DFT results

Calculations on the reaction O-SiMe2(NMe2)* + O → O-SiOMe(NMe2)* + Me (ligand's substitution by a radical; following O-H* + SiMe2(NMe2)2 → O-SiMe2(NMe2)* + HNMe2; the grafted Si is bonded to one O of the surface) on OH-terminated α-cristobalite SiO2(101) with 4.9 OH nm⁻² as single silanols (1.63 nm² cell) with r²SCAN+rVV10 (remark: not checked against measurements) yield a reaction energy from separated reactants to separated products of -2.36 eV.

Calculations on the reaction O-H* + AlMe2(OiPr) → O-AlMe(OiPr)* + CH4 (first ligand exchange) on Si(100)-(2×1) fully terminated by H–Si–Si–OH dimers, all oriented the same way along the row (1.18 nm² cell) with HSE06-D3(BJ)//r²SCAN+rVV10 (remark: r2SCAN+rVV10 missed its lab check on barriers) yield an E(TS) − E(adsorbed reactants) of 0.78 eV, a transition state energy ETS referenced to the non-interacting reactants of -0.96 eV and a reverse barrier height measured from the adsorbed product state of 1.40 eV.

With DFT-HSE06, we obtain for an O atom in an interstitial position near the boundary between orthorhombic HfO2(100) and amorphous SiO2 (4.8 Å into the amorphous SiO2 from interface 1, bonded to 2 Si at charge 0, bonded to 2 Si at charge -2) (remark: one site in one model; the defect moves or rebonds away from this site; its depth differs with its charge) an integrated spin density in charge state -2 of 0.00 Bohr magnetons, a nearest-neighbour distance of the O atom (O–Si), q = -2 of 1.599 angstrom and an IAO partial charge on O (charge state -2) of -0.92 e.

Calculations on the reaction Al(N(CH3)2)Cl* → Al(N(CH3)2)* + Cl* on Al/Cu-terminated θ-CuAl2(101) with optB88-vdW//rev-vdW-DF2 (remark: the same calculation in rev-vdW-DF2 missed its lab check) yield a forward barrier Ea,fwd, referenced to the adsorbed reactant of 0.78 eV.